1. B3N2P in C222, #21, oxygen replacing nitrogen (site 3 of 3), site fraction 1/8: DFT (PBEsol) ΔE_sub -0.31 eV
2. Hf4GeC2P in P-6m2, (11-20) surface, 6.6 Å film: r2SCAN meta-GGA mean nearest-neighbour distance 2.264 Å, z_max − z_min of the slab's atomic positions 5.543 Å, minimum nearest-neighbour distance 2.132 Å
3. FeCoNi3 in I4mm, (110) surface, 6.9 Å film: HSE06 hybrid DFT (remark: doubtful: the cells may be in different spin or electronic states, so their differences needn't come from the stated change) electron work function 4.21 eV
4. Hf3CoGe2 in Pnma: DFT (PBEsol) electronic density of states near the Fermi level (within about 0.4 eV) 0.643 states/eV per atom, Voigt–Reuss–Hill shear modulus 70.91 GPa, Young's modulus (Voigt–Reuss–Hill average) 183.1 GPa, Poisson's ratio from the Hill-averaged bulk and shear moduli 0.291, vL (polycrystal) 4.510 km/s, vt (polycrystal) 2.450 km/s
5. (110) Hf2PdCu surface in P4/mmm, #123, 4.6 Å thick film: r2SCAN meta-GGA electronic density of states near the Fermi level (within about 0.2 eV) 1.448 states/eV per atom
6. L12 TiNi3 in Pm-3m: DFT (PBEsol) (remark: doubtful: the average over energy may be far from the value at the Fermi level itself, and can even change the other way) electronic density of states near the Fermi level (within about 0.4 eV) 0.830 states/eV per atom
7. (001) Zr2MoGe6 surface in C222, #21, 20.6 Å thick film: DFT (PBEsol) surface energy 1.61 J m-2
8. InAl5P3Sb3 in P3m1, #156, neutral vacant phosphorus site (site 1 of 3), supercell size: 48 atoms, reference: pure elements: r2SCAN meta-GGA (remark: doubtful) formation energy 3.49 eV
9. ZrMoN2 in P31m, #157, neutral vacant molybdenum site (6-fold site), 36 atoms/cell: rVV10 theoretical electronic gap between occupied and empty levels 0.000 eV
10. TaReSi in P31m, V substituting for Ta, 1 in 9: optB86b-vdW electronic density of states near the Fermi level (within about 0.4 eV) 0.607 states/eV per atom
11. Ti3In3Al2 in P-62m: r2SCAN meta-GGA cell volume per atom 18.5 Å³ per atom
12. h-tungsten trioxide in P6/mmm, #191, hafnium replacing tungsten, 11.1% Hf doping: HSE06 hybrid DFT (remark: doubtful: the cells may be in different spin or electronic states, so their differences needn't come from the stated change) theoretical widest gap in the density of states around EF 1.028 eV, total magnetization of the cell 2 μB, highest spin magnetic moment among all atomic sites 0.356 μB; vs expt.: WO3 (hexagonal, P6/mmm): optical gap = 3.17 eV (nanostructure, hydrothermal nanosheet film grown with 20% ethanol, UV-Vis Tauc plot)